Calculated properties

NiIrTiSc (110) surface (F-43m), slab thickness = 8.8 Å
functional: r²SCAN
surface energy: 1.5 J/m2

Ru₃Sc₃Ge₂Si (10-10) surface (P-62m), slab thickness = 17.9 Å
functional: r²SCAN
surface energy: 2.1 J/m2

Sr2ScSbO6 (P21/c), (010) surface, 5.7 Å film
functional: PBEsol
surface energy: 1.2 J/m2

Y2ScCu3 (P4/mmm), (101) surface, 6.4 Å film
functional: r²SCAN
surface energy: 1.5 J/m2

ZnVSrF₆ (11-20) surface (P312), slab thickness = 5.4 Å
functional: vdW-DF-cx
remark: doubtful: it includes the strain energy of another functional's geometry
surface energy: 0.8 J/m2

LaRu2Sb2 (I4/mmm), (101) surface, 12.3 Å film
functional: r²SCAN
surface energy: 1.3 J/m2

PtIr₅ (100) surface (Cmmm), slab thickness = 7.7 Å
functional: PBEsol
surface energy: 3.1 J/m2

Al₂NiTa (110) surface (P4/mmm), slab thickness = 6.0 Å
functional: r²SCAN
surface energy: 2.1 J/m2

Ni3Al (Pmmn), (100) surface, 6.1 Å film
functional: MS-PBEl
remark: doubtful: it includes the strain energy of another functional's geometry
surface energy: 2.1 J/m2

ThOsSi3 (I4mm), (100) surface, 6.3 Å film
functional: MS-PBEl
remark: doubtful: it includes the strain energy of another functional's geometry
surface energy: 1.6 J/m2

RhRu (10-10) surface (P-3m1), slab thickness = 9.3 Å
functional: MACE-MPA-0 (machine-learned potential)
surface energy: 2.5 J/m2

Ga2NP (Cm), (010) surface, 3.5 Å film
functional: PBEsol
surface energy: 0.5 J/m2

Ir₃Hf₂Y₂ (10-11) surface (R-3m), slab thickness = 11.7 Å
functional: HISS
remark: doubtful: it includes the strain energy of another functional's geometry
surface energy: 2.1 J/m2

Ca₂SrTe₃ (010) surface (Immm), slab thickness = 9.6 Å
functional: SevenNet-0 (machine-learned potential)
surface energy: 0.3 J/m2

Si3C2Ge (Pmn21), (100) surface, 9.3 Å film
functional: LDA
remark: doubtful: it includes the strain energy of another functional's geometry
surface energy: 1.9 J/m2

iridium monoboride (IrB) (P-6m2), (11-20) surface plane, slab thickness = 4.5 Å
functional: HSE06
remark: doubtful: it includes the strain energy of another functional's geometry
surface energy: 2.5 J/m2

SnAuAs (11-20) surface (P3m1), slab thickness = 9.8 Å
functional: BEEF-vdW
remark: doubtful: it includes the strain energy of another functional's geometry
surface energy: 0.5 J/m2

Au₂Ti₂C (10-11) surface (R-3m), slab thickness = 7.9 Å
functional: AM05
remark: doubtful: it includes the strain energy of another functional's geometry
surface energy: 2.0 J/m2

Y4ScAu5 (P4/mmm), (110) surface, 7.4 Å film
functional: PBEsol
surface energy: 1.1 J/m2

Sn₄CdTe₅ (110) surface (I4), slab thickness = 7.0 Å
functional: r2SCAN+SOC
remark: doubtful: it includes the strain energy of another functional's geometry
surface energy: 0.2 J/m2

calcium tungsten oxide (CaWO₄) (P2/c), (010) surface plane, slab thickness = 17.3 Å
functional: PBEsol
surface energy: 0.4 J/m2

Fe₂Ge (10-10) surface (P-62m), slab thickness = 17.1 Å
functional: PET-OMat-S (machine-learned potential)
surface energy: 1.6 J/m2

Cu₃Au₂ (0001) surface (R-3m), slab thickness = 14.3 Å
functional: r2SCAN+rVV10
surface energy: 1.6 J/m2
observed: Cu0.6Au0.4 (alloy): mean surface energy = 0.93 J/m² (1123 K)

Ca6AuSb2 (P-62m), (10-10) surface, 7.1 Å film
functional: HISS
remark: doubtful: it includes the strain energy of another functional's geometry
surface energy: 0.6 J/m2